Computed values

At the DD-PBE0 on HSE06 geometries level, platinum substituting for titanium (Pt_Ti) in rutile TiO₂ (P4₂/mnm, no. 136) (charge -1, spin 1/2, about D2h symmetry, nucleus: Pt with 6 O at 2.02 to 2.08 Å, part of the defect and with the most spin) (remark: transition-metal guests' couplings missed their lab check; the orbital term is left out, and may be large) shows an axial ¹⁹⁵Pt hyperfine coupling b (A∥ = a + 2b) of 172 MHz. According to HSE06 hybrid DFT, a platinum–tin defect pair (Pt_Si–Sn_Si) in c-Si (charge +1, spin 1/2, about Cs symmetry, nucleus: Pt with 3 Si at 2.34 to 2.35 Å and 1 Sn at 2.59 Å, part of the defect, 2.35 Å from the atom with the most spin) (remark: transition-metal guests' couplings missed their lab check; the orbital term is left out, and may be large) has an axial ¹⁹⁵Pt hyperfine coupling b (A∥ = a + 2b) of 273 MHz. According to DD-PBE0 on HSE06 geometries, Pt on Al's site in wurtzite AlN (P63mc) (charge +2, spin 1/2, about Cs symmetry, nucleus: Pt with 4 N at 1.97 to 2.03 Å, part of the defect and with the most spin) (remark: transition-metal guests' couplings missed their lab check; the orbital term is left out, and may be large) has an axial ¹⁹⁵Pt hyperfine coupling b (A∥ = a + 2b) of 287 MHz.